ordered Si4Sn0.5Ge2.5C in Fmm2 by hybrid DFT (HSE06) (remark: doubtful: it includes the strain energy of another functional's geometry) → energy of mixing from Si4CGe3 and Si4CSn3 in the P-4m2 structure 16.28 meV/atom